crystal	symmetry	case	method	remark	formation enthalpy [eV]
trigonal TiMoCN	P-3m1, trigonal	neutral Ti on the Mo site (Ti_Mo), 32-atom supercell, elemental reference states	DFT (PBEsol)	-	-0.9
Zr2VPt	P4/mmm	neutral Pt vacancy, 32-atom cell, from the pure elements	DFT (r2SCAN)	doubtful: the cells may be in different spin or electronic states, so their differences needn't come from the stated change	0.8